Simulation summary

According to PBEsol, Sc3FeO6 (space group Cmc21) (spin-polarized, FM) has an atomic volume of 10.9 A^3/atom.
At the MVS level, ScB4N5 (space group I-4) (remark: doubtful) shows an electron effective mass m* of 1.43 m_0.
According to PBEsol, Si5S6 (space group C2/m) (-0.8% [100] uniaxial strain) has an atomic volume of 16.9 A^3/atom.
At the r2SCAN+rVV10 level, TaF4 (space group I4/mmm) shows a ρ of 6.683 g/cm^3, a ⟨dNN⟩ of 1.941 Å, a lattice parameter a of 4.058 Å, a length of lattice vector c of 7.755 Å and an average Ta-site bond length (6 nearest neighbors) of 1.980 Å.
According to BEEF-vdW, Pb2Sn2S3Te (space group Pmm2) (-3.6% uniaxial strain along [100]) has a calculated Eg of 0.00 eV.
According to PBEsol+SOC, AuCu3-type GdSn3 (remark: not the ground state) has a density of states N(E) averaged over approximately EF ± 0.2 eV of 0.757 states/eV per atom, a highest spin magnetic moment among all atomic sites of 6.635 μB and a maximum absolute site-resolved orbital moment m_orb of 0.145 μB.
According to PBEsol, AgRu (space group R-3m) has an atomic volume of 14.8 A^3/atom.
At the rev-vdW-DF2 level, PSF3 (space group Pmn21) shows a calculated minimum direct band gap of 4.228 eV.
At the PBEsol level, Cd2Zn2SeTe3 (space group Fmm2) shows an electron effective mass m* of 0.07 m_0.
At the LAK level, Cr3Rh4 (space group I4/mmm) (ε_biax = +3% in the (001) plane, all other strains zero) shows a density of states N(E) averaged over approximately EF ± 0.2 eV of 1.026 states/eV per atom.
According to LAK, Ta2Rh2GaAl (space group P-6m2) has a density of states N(E) averaged over approximately EF ± 0.2 eV of 0.487 states/eV per atom.
At the mTASK level, KIBr2 (space group P63/mmc) shows an electron effective mass m* of 1.45 m_0.
At the r2SCAN level, SiTe2 (space group Pa-3) shows an atomic volume of 26.2 A^3/atom.
At the LDA level, RbSbV2O6 (space group I-42m) shows a magnetic moment per atom of 0.05 μ_B/atom.
According to PET-MAD-S 1.6 (machine-learned potential), HfTi4N (space group C2/c) (under biaxial strain of +3.6% in the (010) plane) has a strain energy per atom of 28.04 meV per atom and a mean in-plane stress σ∥ (positive = tensile) of 7.515 GPa.
At the MVS level, CoPtNiSi3 (space group Pmm2) (-3.6% uniaxial strain along [100], other dimensions held) shows a calculated Eg of 0.00 eV.